Simulation summary

SrCaMnS3 (Cmcm) was studied in HSE06 hybrid DFT, where its high-frequency relative permittivity equals 4.61, its refractive index n equals 2.15, its optical anisotropy Δn equals 0.098, its below-bandgap Fresnel reflectance equals 0.133 and its electronic part of the polarisability (αel) equals 18.6 Å³ per formula unit.